{"formula": "otherwise hydrogen-terminated Si(110) surface", "case": "band of the Si-Si stretch of SiH2 bonded to two Si (mixed with the Si-Si stretch of SiH3 bonded to Si; one mode per cell) at the reacting site before the step Si2H5* → SiH* + SiH4(g) (at two bonded surface atoms (Si-Si2H5 and Si-H)), simulation cell of 1.3 nm²", "xc": "r2SCAN+rVV10", "remark": "not checked against measurements; less sure, as it couples to atoms that were held", "infrared intensity per cell for polarization perpendicular to the surface [km/mol]": 0.1}
{"formula": "monoclinic HfO2", "sg": "P2_1/c, #14", "case": "F_O–In_Hf complex, charge +1, spin 1/2, on the O site with 3 Hf at a mean 2.08 Å, about C1 symmetry, nucleus: O with 3 Hf at 2.04 to 2.19 Å, 2.77 Å from the atom with the most spin", "xc": "HSE06", "¹⁷O HFC principal value A_ii (lowest in magnitude) [MHz]": -0.04, "¹⁷O A-tensor eigenvalue of intermediate magnitude [MHz]": -0.45, "oxygen-17 hyperfine interaction tensor eigenvalue farthest from zero [MHz]": -24.4, "core-polarisation term of the isotropic ¹⁷O HFCC [MHz]": 6.70}
{"formula": "Al(CH3CH(CH2)CH3)(dmap) adsorbed on Al-terminated NiAl(100)", "case": "dmap: 1-dimethylamino-2-propoxide", "xc": "RPBE//rev-vdW-DF2", "remark": "the same calculation in rev-vdW-DF2 missed its lab check", "formation energy with Al(s), CH4(g), H2O(g), NH3(g) and H2(g) as reference species [eV]": 6.94}
{"formula": "a single Cu adatom at an A step (with a square microfacet) of Ti(0001)", "xc": "GGA-PBEsol", "minimum Ti distance at the step's foot [Å]": 2.52, "absolute Hirshfeld spin moment at the foot of the step [μ_B]": 0.01}
{"formula": "Mo(CH2CHCH2)Cp(CO)2 adsorbed on Mo(110) precovered with 9.1 O per nm²", "case": "A = 1.75 nm²", "xc": "optB88-vdW//rev-vdW-DF2", "remark": "the same calculation in rev-vdW-DF2 missed its lab check on clean surfaces; it may split as it lands", "change in adsorption energy relative to the clean surface (positive = weaker binding) [eV]": 1.85}
{"formula": "acetylacetone (enol) adsorbed on bare amorphous Al2O3", "case": "molecular adsorption, coverage 0.90 nm⁻²", "xc": "r2SCAN+rVV10", "remark": "one small patch, and a learned potential made the glass; at best metastable, as a reacted form is lower in r2SCAN+rVV10", "Bader net charge on the adsorbed molecule or its fragments [e]": -0.31, "adsorption-induced vacuum level shift [eV]": -0.88}
{"formula": "reaction Ru(cymene)(chd)(g) + 21/2 CH3OH(g) → Ru(s) + 21/2 CO(g) + 16 CH4(g)", "case": "chd: 1,3-cyclohexadiene, cymene: p-cymene", "xc": "ωB97M(2) with measured sublimation enthalpies", "remark": "the same calculation in ωB97M-V missed its lab check", "Δ_rH(298 K) [eV]": -3.59}
{"formula": "amorphous La2Si2O7 network", "case": "reaction La-O + CH3OH → La-OCH3 + H-O of one molecule with one La-O bond, at one 2.36 Å bond picked for a low transition state, with the attacked La bonded to 6 O, and the leaving O to 1 Si and 2 La at angles of 101° and 165° to the bond, with the molecule beside it, before it reacts", "xc": "r2SCAN+rVV10", "remark": "a learned potential made the glass; other bonds change too", "La–O distance (attacked atom to leaving atom) [Å]": 2.42, "La–O distance (attacked atom to the molecule's O) [Å]": 2.46, "distance of the transferred hydrogen atom from the molecule's oxygen atom [Å]": 1.02, "distance d(O–H) between the leaving and transferred atoms [Å]": 3.40}